ordered Ga0.5Al0.5As0.5Sb0.5 in Pmc21, (010) face, 14.4 Å thick | TASK | electron affinity: 3.81 eV
Cu2SiO3 in Cmc21, (110) surface, 4.7 Å film | DFT (LDA) | electron affinity: 4.95 eV
Ho1 Rb1 S2 in R-3m, (11-20) face, 4.0 Å thick | DFT-r2SCAN (remark: not the ground state) | electron affinity: 3.65 eV
Ag2 Cr1 F8 Ga1 in Cmmm, (010) face, 7.6 Å thick | HISS | electron affinity: 3.75 eV
Ag1 Au1 H6 Rb2 in I4/mmm, (100) face, 11.7 Å thick | DFT (LDA) | electron affinity: 2.31 eV
Al2 Te5 in C2/m, ultrathin sheet, 2-layer slab | DFT (LDA) | electron affinity: 3.98 eV
Cs2 H2 Pd1 in Pnnm, (001) face, 10.8 Å thick | r2SCAN+SOC | electron affinity: 0.89 eV
Mo2SSe2Te in Cm, sheet, 1 layer | rVV10 (remark: doubtful) | electron affinity: 4.20 eV
In1 Sb1 Se3, ultrathin sheet | HISS | electron affinity: 4.67 eV
KAs in P212121, (001) surface, 17.3 Å film | r2SCAN+D3(BJ) | electron affinity: 0.80 eV
ordered In0.2Al0.8As0.6Sb0.4 in C2, (100) face, 9.4 Å thick | HSEsol | electron affinity: 4.15 eV
Cl4 Fe1 K1 in P21/c, (001) face, 14.6 Å thick | HSEsol (remark: doubtful: the run may have ended in a false, metastable or unconverged electronic or spin state) | electron affinity: 5.08 eV